Crystal & System & Method & Remark & Mean M–(μ_2-O) bond distance on the face with negative bound charge [Å] & avg. O Bader charge (bound to 2 cations, negative polar face) [e] & Mean M–(μ_3-O) bond distance on the face with negative bound charge [Å] & avg. O Bader charge (bound to 3 cations, negative polar face) [e] \\
\hline
Pca2_1 HfO$_{2}$ (011) slab in vacuum (8 cation layers) & polar c axis, 1 × (3 O → 2 N) per 37 Å² cell on each surface & r2SCAN+rVV10 & not checked against measurements & 2.03 & -1.32 & 2.11 & -1.32 \\